We ran GFN1-xTB (tight binding) on hexagonal ZrMoS4 in #187 (remark: doubtful: it relaxed to a cell whose proportions differ from the given one's by over 8%) and found that its elastic stiffness constant C33 is 76.07 GPa, its elastic stiffness constant C44 is 7.16 GPa and its polycrystalline Poisson's ratio ν (Hill average) is 0.332.
We ran PBEsol on beta-ThAs2 and found that its elastic stiffness constant C33 is 132.2 GPa, its elastic stiffness constant C44 is 33.03 GPa, its polycrystalline Poisson's ratio ν (Hill average) is 0.303, its vL (polycrystal) is 4.215 km/s, its isotropic aggregate VS is 2.239 km/s and its Debye temperature derived from elastic moduli is 260.8 K.
When tetragonal CdZnTe2 in #122 is calculated with r2SCAN, the elastic stiffness constant C33 is 59.92 GPa, the elastic stiffness constant C44 is 26.43 GPa, the polycrystalline Poisson's ratio ν (Hill average) is 0.312, the vL (polycrystal) is 3.523 km/s, the isotropic aggregate VS is 1.840 km/s and the Debye temperature derived from elastic moduli is 194.2 K.
When Cd3S2Se in I-4m2 is calculated with PBEsol, the elastic stiffness constant C33 is 70.61 GPa, the elastic stiffness constant C44 is 24.49 GPa, the polycrystalline Poisson's ratio ν (Hill average) is 0.370, the vL (polycrystal) is 3.966 km/s, the isotropic aggregate VS is 1.802 km/s and the Debye temperature derived from elastic moduli is 204.4 K.
When rhombohedral SrCdO2 in #166 (constrained to the SrCaO2 lattice) is calculated with PBE, the elastic stiffness constant C33 is 153.0 GPa, the elastic stiffness constant C44 is 20.32 GPa, the polycrystalline Poisson's ratio ν (Hill average) is 0.396, the vL (polycrystal) is 4.317 km/s, the isotropic aggregate VS is 1.791 km/s and the Debye temperature derived from elastic moduli is 239.0 K.
We ran PBEsol on tetragonal In2AlP3 in #119 and found that its elastic stiffness constant C33 is 101.3 GPa, its elastic stiffness constant C44 is 46.76 GPa, its polycrystalline Poisson's ratio ν (Hill average) is 0.286, its estimated Vickers hardness (empirical correlation) is 5.391 GPa, its vL (polycrystal) is 5.438 km/s and its isotropic aggregate VS is 2.975 km/s.
When trigonal Cu2ScGaO4 in #164 is calculated with PBE, the elastic stiffness constant C33 is 395.5 GPa, the elastic stiffness constant C44 is 24.07 GPa, the polycrystalline Poisson's ratio ν (Hill average) is 0.342, the vL (polycrystal) is 6.274 km/s, the isotropic aggregate VS is 3.071 km/s and the Debye temperature derived from elastic moduli is 444.9 K.
When rhombohedral CdSnO3 in #155 is calculated with PBE+D3(BJ), the elastic stiffness constant C33 is 184.2 GPa, the elastic stiffness constant C44 is 47.83 GPa, the polycrystalline Poisson's ratio ν (Hill average) is 0.346, the vL (polycrystal) is 5.430 km/s, the isotropic aggregate VS is 2.634 km/s and the Debye temperature derived from elastic moduli is 370.9 K. Experimentally, CdSnO3 (perovskite structure, Pnma) has a longitudinal speed of sound of 6.33 km/s (polycrystal) and a transverse speed of sound of 3.38 km/s (polycrystal).